First-principles data

r2SCAN on r2SCAN+rVV10 geometries predicts that a surface Zr atom (bonded to 6 O, and to Cl of the adsorbate; 1.2 Å below the adsorbate-free surface's top heavy atom; one of 4 alike) beside the adsorbed product of the step HfCl4 → HfCl3* + Cl* on clean (-111) face of ZrO<sub>2</sub> in the monoclinic phase (at a coverage of 0.75/nm²) (remark: the product may have lower forms) has a Bader charge on Zr in the ground state of 2.62 e, a Bader charge on Zr in the core-hole state, including the charge of the hole of 2.65 e and a full span of initial-state Zr 3d5/2 XPS shifts within the set of like atoms (highest − lowest) of 0.36 eV.